{"compound": "orthorhombic CrFI2", "space_group": "Immm, orthorhombic", "method": "rev-vdW-DF2", "total magnetic moment per atom [μB/atom]": 0.75}
{"compound": "monoclinic Ni2Co2Ir", "space_group": "C2/m, monoclinic", "method": "r2SCAN meta-GGA", "total magnetic moment per atom [μB/atom]": 1.18}
{"compound": "NaLiCuF6", "space_group": "P312", "method": "WC", "total magnetic moment per atom [μB/atom]": 0.11}
{"compound": "cubic PtCo7", "space_group": "Fm-3m, cubic", "system": "+1% biaxial strain in the (001) plane", "method": "r2SCAN meta-GGA", "total magnetic moment per atom [μB/atom]": 1.71}
{"compound": "monoclinic W2MnMgO8", "space_group": "P2, monoclinic", "system": "spins up-up-down", "method": "HSE06 hybrid DFT", "total magnetic moment per atom [μB/atom]": 0.14}
{"compound": "tetragonal Ni3Fe", "space_group": "I4/mmm, tetragonal", "system": "on the lattice of FePd3", "method": "r2SCAN meta-GGA", "total magnetic moment per atom [μB/atom]": 1.41, "experiment": "unstrained Fe0.25Ni0.75 (Pm-3m): saturation moment per atom 1.22 μB (single crystal, 300 K, atomically ordered, volume magnetization)"}
{"compound": "trigonal Al2Co8TiW", "space_group": "P3m1, trigonal", "method": "DFT-LDA", "total magnetic moment per atom [μB/atom]": 0.16}
{"compound": "rhombohedral NbTi2CrN4", "space_group": "R3m, rhombohedral", "method": "TPSS", "total magnetic moment per atom [μB/atom]": 0.29}